Calculated properties

V<sub>3</sub>IrO<sub>9</sub>(100) (space group C2/c, no. 15)
functional: r2SCAN+U
H adsorption energy at an anion site: -1.17 eV

V<sub>2</sub>MnO<sub>5</sub>(010) (space group Cmcm, no. 63)
functional: r2SCAN+U
H adsorption energy at an anion site: -0.38 eV

wolframite NbInO<sub>4</sub>(010)
functional: r²SCAN
H adsorption energy at an anion site: 0.46 eV

CoDyO<sub>3</sub>(100) (space group Pnma, no. 62), on: anion
functional: r2SCAN+U
H adsorption energy at an anion site: -2.10 eV

Ti<sub>2</sub>Rb<sub>2</sub>O<sub>5</sub>(001) (space group C2/m, no. 12)
functional: r2SCAN+U
H adsorption energy at an anion site: 0.81 eV

VRb<sub>2</sub>O<sub>3</sub>(001) (space group Cmcm, no. 63)
functional: r2SCAN+U
H adsorption energy at an anion site: 0.42 eV